Q: What does r2SCAN + SOC give for ScPtP in Pnma, No. 62 (structure optimized with r2SCAN, axes chosen so that c > a > b) (remark: its Fermi surface is small, so slight doping could change this greatly)?
A: The average carrier speed at the Fermi level is 3.63 ×10⁵ m/s.

Task: estimate the r2SCAN+rVV10//rev-vdW-DF2 result for a (103) slab of Al3Ta in I4/mmm, No. 139 (outer planes as cut: Al/Ta/Al/Al at depths of 0.0/0.6/1.1/1.7 Å, axes: 3.8 × 3.8 × 8.6 Å) (remark: not checked against measurements).
Answer: E_vac − E_F 4.50 eV
Experiment gives Al3Ta (phase not stated) a work function of 3 eV (1500 K, approximate).

Task: estimate the HSE06 (partly with r2SCAN force constants) + T-matrix and Boltzmann transport result for a Ti substitutional on C in 4H-SiC (4H polytype, hexagonal C site, charge state +2, Ti relaxed off-center, resembling a vacancy-interstitial pair, free-carrier scattering neglected, defect concentration 1×10²⁰ cm⁻³) (remark: the same calculation in r2SCAN missed its lab check on dopants that give free carriers; the defect's scattering is probably a little low; from a small supercell, whose images affect the defect strongly).
Answer: average phonon-defect scattering rate at 2 THz due to force-constant changes only 0.41 ns⁻¹, average phonon-defect scattering rate at 3 THz due to force-constant changes only 2.6 ns⁻¹, average phonon-defect scattering rate at 4 THz due to force-constant changes only 12 ns⁻¹, average phonon-defect scattering rate at 6 THz due to force-constant changes only 150 ns⁻¹, average phonon-defect scattering rate at 8 THz due to force-constant changes only 200 ns⁻¹ and average phonon-defect scattering rate at 12 THz due to force-constant changes only 200 ns⁻¹

Task: estimate the ωB97M-V/SMD//B3LYP-D4 result for the transformation of HF plus Si(OSiH3)3(NHSiH3) into SiF(OSiH3)3 plus SiH3(NH2) under aqueous conditions (pure water as a continuum only, non-dissociated solutes at 1 mol/L) (remark: checked against only a few measurements; the continuum hydrates HF too weakly).
Answer: Gibbs free energy change for the reaction at 25 °C -66.6 kJ/mol and change in electronic energy on reaction -57.2 kJ/mol

Q: What does HSE06 on r2SCAN geometries give for an H atom (of a hydroxyl; nearest O at 0.981 and 1.92 Å; its O has In at 2.19 Å (which has 6 O), In at 2.27 Å (5 O)) at interstitial H (charge -1; as a hydroxyl; nearest metals Ga at 2.4 Å, In at 2.5 Å, In at 2.7 Å, In at 2.9 Å and In at 3.1 Å) in amorphous InGaZnO4 (remark: such values missed their lab check, which had only other elements; a learned potential made the glass; metals trap two of the electrons, and in HSE06 such forms are almost never as stable as charge +1; includes a lasting rearrangement of the glass)?
A: The ²H quadrupole coupling C_Q (eQV_zz/h) is 0.248 MHz and the EFG asymmetry parameter η is 0.05.

Task: estimate the r2SCAN result for wurtzite-type Al0.67Sc0.33N with boron substituted on 8.33% of the cation sites ((0001) film, in-plane biaxial strain -2%, a single quasi-random Al28Sc16B4N48 configuration) (remark: not checked against measurements).
Answer: ε_⊥^S (static, E ⊥ c) 10.02 and static dielectric tensor component ε_33 at fixed strain 14.28

Task: estimate the r2SCAN+rVV10 result for one V atom on suspended single-layer h-BN with a 21.8° tilt GB made of 5-7 rings, B-B bonded (remark: this method missed its lab check).
Answer: adsorption energy at the most stable site, relative to the isolated atom (positive = bound) 1.27 eV, ΔE_TS for atom permeation, referenced to the gas-phase atom 0.96 eV, relative energy of the deepest site (zero: V atom in its bulk) 3.64 eV, E_f of the penetration transition state (μ_V = bulk V) 5.87 eV, energy of the lowest-energy site referenced to the adatom on the pristine sheet -0.61 eV and transition-state energy of through-layer migration, adatom on the pristine layer as reference 1.63 eV

Task: estimate the ωB97M-V/SMD//B3LYP-D4 result for the third transition state in the aqueous cleavage of the Si-O bond of SiF3-OH by water (3 further explicit waters, in pure water, associative path; at this point: H transfer).
Answer: WBI of the Si–O bond to the leaving group 0.61, q_IAO(central Si) 2.02 e and leaving-oxygen IAO charge -0.79 e

Task: estimate the HSE06 on r2SCAN+rVV10 geometries result for Mg/Ti co-doped zinc-blende GaN (16.7% Mg and 16.7% Ti, as fractions of cation sites) (σ = 0, single SQS configuration, Ga32Mg8Ti8N48) (remark: not checked against measurements).
Answer: valence band edge relative to the wurtzite VBM, with levels aligned at the anions -0.31 eV and conduction band edge position relative to the wurtzite conduction band edge, aligned at the anions 0.04 eV

Q: What does RPBE + Boltzmann transport give for Cu2Cd Laves phase in P6_3/mmc, No. 194 (remark: the same calculation in r2SCAN missed its lab check)?
A: The a-axis phonon-limited resistivity at 295 K is 6.81 μΩ·cm, the phonon-limited electrical resistivity along c at 295 K is 8.21 μΩ·cm and the direction-averaged phonon-limited resistivity at 295 K is 7.22 μΩ·cm.

Task: estimate the ωB97M-V//ωB97X-D3(BJ) result for the gas-phase protolysis Rh(cod)Cp + HCOOH → Rh(HCOO)(cod) + CpH (cod: 1,5-cyclooctadiene).
Answer: Eckart tunnelling correction κ for the highest-energy TS at 100 °C 4.5, Eckart tunnelling correction κ for the highest-energy TS at 200 °C 2.5, Eckart tunnelling correction κ for the highest-energy TS at 300 °C 1.8 and Eckart tunnelling correction κ for the highest-energy TS at 400 °C 1.6

Q: What does r2SCAN+rVV10 on rescaled rev-vdW-DF2 geometries give for Hf in place of one Ir atom 2.2 Å below the stepped Ir(211) surface (remark: the same calculation in rev-vdW-DF2 missed its lab check on pure metals)?
A: The Hf_Ir defect formation energy with chemical potentials from solid Hf and solid Ir is -3.08 eV and the E_seg (vs. equivalent site 4.6 Å deep, negative when this site is preferred) is -0.63 eV.

Q: What does ωB97M-V//r2SCAN+rVV10 with a CCSD(T) cluster correction give for the reaction OH* + ethanedithiol → C2H5S2* + H2O (ethanedithiol = 1,2-ethanedithiol) on methylated amorphous SiO2 (a model of SiOCH), with 2.8 Si-CH3 and 1.4 OH per nm² (1.45 nm² cell) (remark: not checked against measurements; one patch of a glass that a learned potential made; the slab may have a lower form)?
A: The reaction energy to the adsorbed products, relative to the separated reactants is 0.02 eV, the E(separated products) − E(separated reactants) is 0.25 eV and the energy of desorption of the volatile product is 0.23 eV.

Task: estimate the r2SCAN result for an O atom (bonded to 2 In and 1 Ga; 3.91 Å from the defect) at interstitial H (charge +1; as a hydroxyl; nearest metals Ga at 2.3 Å, Ga at 2.5 Å, Zn at 2.7 Å, Ga at 3.3 Å and In at 3.3 Å) in amorphous InGaZnO_x (In/Ga/Zn molar ratio 2/1/2) (remark: not checked against measurements; a learned potential made the glass; includes a lasting rearrangement of the glass; without the cell's charged background, about 0.2 eV higher per unit of positive charge; with the core hole its sign may differ).
Answer: initial-state O 1s core-level shift (CLS) from the mean O binding energy in the defect-free film -0.07 eV and initial-state oxygen 1s core-electron binding energy minus that of the same atom without the defect 0.04 eV

Q: What does r2SCAN with HSE06 band edges give for a C substitutional on Si in zircon-type HfSiO4 (growth conditions chosen to minimise the dopant's formation energy, chemical potentials of -1.89 eV (C) and -7.1 eV (Si) referenced to the elements) (remark: not checked against measurements)?
A: The ΔE_f(q = 0) with the Fermi energy at the VBM is 1.17 eV, the ΔE_f(q = -1) with the Fermi energy at the VBM is 7.10 eV, the ΔE_f(q = -2) with the Fermi energy at the VBM is 12.03 eV and the ΔH_f (E_F = E_VBM + E_g/2) is 1.17 eV.

Q: What does r2SCAN give for the complex formed by a N substitutional on O and a La-site vacancy in hexagonal La2O3 (net charge +2, at the O lattice position having 4 La atoms 2.37 to 2.45 Å away)?
A: The Bader charge on a single La atom at 3.4 Å from the defect centre is 2.06 e, the Bader charge on a single O atom at 3.4 Å from the defect centre is -1.38 e, the Bader charge on a single La atom at 3.5 Å from the defect centre is 2.08 e, the Bader charge on a single O atom at 3.7 Å from the defect centre is -1.38 e, the Bader charge on a single O atom at 3.8 Å from the defect centre is -1.43 e and the Bader charge on a single La atom at 3.9 Å from the defect centre is 2.10 e.